Computed values

## Na3TeF (No. 221), carriers: electrons
HSE06 with spin-orbit coupling where it matters results
conduction-band effective mass: 0.26 m_e

## ZnSO4 (I-4)
HSE06 with spin-orbit coupling where it matters, over all directions results
conduction-band effective mass: 0.59 m_e

## Na2SrTeI2 (No. 129)
r2SCAN+rVV10 results
conduction-band effective mass: 0.38 m_e

## Ga2Si3O9 (No. 2), carriers: electrons
HSE06 with spin-orbit coupling where it matters, over all directions results
conduction-band effective mass: 0.40 m_e